Calculated properties

r2SCAN+U gives monoclinic F12Fe2Li3Mn (#14) a mass density of 3.52 g/cc and an energy above the convex hull of competing phases of 4 meV atom⁻¹.
r2SCAN+U predicts that cubic Cs2F6FeTl (#225) has a mass density of 5.41 g/cc and an energy above the convex hull of competing phases of -15 meV atom⁻¹.